Calculated properties

Crystal & Space group & System & Functional & Remark & Result \\
\hline
Cs2GeF2Cl4 & I4/mmm & Ga substituting for Ge, 1 in 4 & DFT-HSE06 & doubtful & total spin moment m_s of the cell 1 μ_B \\
Al3Ga2N6Sc & P3m1 & O_N defect (site 4 of 6), sublattice concentration 1/18 & r²SCAN+rVV10 & - & total spin moment m_s of the cell 0.920 μ_B; maximum local spin moment 0.102 μ_B \\
In4SSe3 & - & neutral v_In defect (site 8 of 8) in a sheet, cell size N_atoms = 32 & DFT-r2SCAN & doubtful: the cells may differ in a second way, such as a distortion that only some of them made, so their differences needn't come from the stated change & total spin moment m_s of the cell 1 μ_B; maximum local spin moment 0.206 μ_B \\
LaO6OsRa2 & Fm-3m & neutral v_Ra defect, cell size N_atoms = 30 & DFT-r2SCAN & not the ground state & total spin moment m_s of the cell 7 μ_B; maximum local spin moment 1.407 μ_B \\
4H-S2Sn & P63mc & Cu_Sn defect, sublattice concentration 1/8 & Hartree-Fock & - & total spin moment m_s of the cell 1 μ_B; maximum local spin moment 1.051 μ_B \\
CsI2Li & P4/nmm & neutral I_i defect, cell size N_atoms = 64 & MVS & - & total spin moment m_s of the cell 1 μ_B; maximum local spin moment 0.298 μ_B \\
CaO4Sr3 & Pm-3m & N_O defect (next to 6 Sr), sublattice concentration 1/16 & DFT-PBEsol & - & total spin moment m_s of the cell 1 μ_B; maximum local spin moment 0.740 μ_B \\
YPb2SbO6 & C2/m & neutral Y-on-Sb antisite, 40-atom cell & EV93 & - & total spin moment m_s of the cell 1.997 μ_B; maximum local spin moment 0.260 μ_B \\
Ba4SeTe3 & Pmmm & neutral v_Ba defect (site 3 of 3), cell size N_atoms = 32 & DFT (LDA) & doubtful & total spin moment m_s of the cell 0.015 μ_B \\
Cr3Se4 & P-1 & Ti_Cr defect (site 1 of 2), sublattice concentration 1/12 & HSEsol & - & total spin moment m_s of the cell 2 μ_B; maximum local spin moment 3.454 μ_B \\
In7AlPAs7 & Pmm2 & neutral As vacancy (site 2 of 7), 32-atom cell & DFT-HSE06 & doubtful & total spin moment m_s of the cell 0.000 μ_B; maximum local spin moment 0.001 μ_B \\
GeIrMnTi & F-43m & neutral Ge_Ir defect, cell size N_atoms = 32 & DFT-r2SCAN & - & total spin moment m_s of the cell 1 μ_B; maximum local spin moment 0.295 μ_B \\
Mo2S5Se3Sn2 & Cm & P_S defect (next to 3 Sn), sublattice concentration 1/15 & r²SCAN+D3(BJ) & doubtful & total spin moment m_s of the cell 0.333 μ_B; maximum local spin moment 0.157 μ_B \\
RbIrPoO6 & P312 & neutral Cu interstitial, 27-atom cell & DFT-PBEsol & - & total spin moment m_s of the cell 5 μ_B; maximum local spin moment 0.722 μ_B \\
Al3AsGa4Sb6 & P1 & neutral As_Al defect (site 1 of 3), cell size N_atoms = 42 & DFT-PBEsol & doubtful & total spin moment m_s of the cell 0.213 μ_B; maximum local spin moment 0.022 μ_B \\
BiLi2Te4Y & P2/m & neutral v_Y defect, cell size N_atoms = 32 & r²SCAN+D3(BJ) & doubtful: the moment doesn't fit the electron count, so bands are partly filled on this k-mesh & total spin moment m_s of the cell 1.836 μ_B; maximum local spin moment 0.239 μ_B \\
L21 AlCo2Fe & - & Zn_Co defect, sublattice concentration 1/16 & HISS & doubtful & total spin moment m_s of the cell 43.06 μ_B \\
In2O8SnTe & Cmmm & Al_Sn defect, sublattice concentration 1/4 & DFT-r2SCAN & - & total spin moment m_s of the cell 0.999 μ_B; maximum local spin moment 0.215 μ_B \\
vacancy-ordered double perovskite K2TiCl6 & Fm-3m & Ba substituting for K, 1 in 8 & DFT-r2SCAN & - & total spin moment m_s of the cell 1 μ_B; maximum local spin moment 0.236 μ_B \\
CsVF3 & Pm-3m & neutral H interstitial, 30-atom cell & DFT-r2SCAN & - & total spin moment m_s of the cell 1 μ_B; maximum local spin moment 2.458 μ_B \\
α-P3N5 & C2/c & Se substituting for N (site 2 of 3), 1 in 20 & r²SCAN+D3(BJ) & - & total spin moment m_s of the cell 1 μ_B; maximum local spin moment 0.097 μ_B \\
Co2GeSi & R3 & neutral v_Ge defect (site 2 of 2), cell size N_atoms = 32 & DFT-PBEsol & doubtful: the moment doesn't fit the electron count, so bands are partly filled on this k-mesh & total spin moment m_s of the cell 3.792 μ_B; maximum local spin moment 0.399 μ_B \\
LiH2N & - & neutral Li vacancy in a sheet, 48-atom cell & LAK & doubtful & total spin moment m_s of the cell 1 μ_B \\
AsGa3In2Sb4 & Cm & neutral v_Ga defect (site 3 of 3), cell size N_atoms = 30 & DFT (LDA) & doubtful: the moment doesn't fit the electron count, so bands are partly filled on this k-mesh & total spin moment m_s of the cell 0.502 μ_B; maximum local spin moment 0.048 μ_B \\
γ-CuMoO4 & P-1 & In_Cu defect (site 2 of 3), sublattice concentration 1/6 & DFT-r2SCAN & doubtful: two programs disagree under PBEsol & total spin moment m_s of the cell 4 μ_B \\
BiCuHfS4 & Imma & neutral v_Hf defect, cell size N_atoms = 28 & DFT-PBEsol & doubtful: the moment doesn't fit the electron count, so bands are partly filled on this k-mesh & total spin moment m_s of the cell 0.834 μ_B; maximum local spin moment 0.070 μ_B \\
beta-Li3TaO4 & C2/c & Pd substituting for Li (site 1 of 3), 1 in 12 & DFT (LDA) & - & total spin moment m_s of the cell 0.999 μ_B; maximum local spin moment 0.690 μ_B \\
Y2S2Se & Immm & As substituting for S, 1 in 14 & DFT-r2SCAN & - & total spin moment m_s of the cell 1 μ_B; maximum local spin moment 0.504 μ_B \\
GeHfO4 & C2/c & In_Hf defect, sublattice concentration 1/4 & DFT-PBEsol & doubtful: it relaxed to a cell whose proportions differ from the given one's by over 8% & total spin moment m_s of the cell 1 μ_B; maximum local spin moment 0.073 μ_B \\
KAs4O6Br & P6/mmm & Sn substituting for As, 1 in 12 & DFT-PBEsol & - & total spin moment m_s of the cell 1 μ_B; maximum local spin moment 0.139 μ_B \\
In2MnO8Te & Cmmm & Pb_In defect, sublattice concentration 1/4 & DFT-PBEsol & - & total spin moment m_s of the cell 5.074 μ_B; maximum local spin moment 2.271 μ_B \\
CaMoO5Si & C2/c & neutral v_O defect (site 2 of 3), cell size N_atoms = 32 & DFT (LDA) & doubtful: the moment doesn't fit the electron count, so bands are partly filled on this k-mesh & total spin moment m_s of the cell 7.181 μ_B; maximum local spin moment 1.469 μ_B \\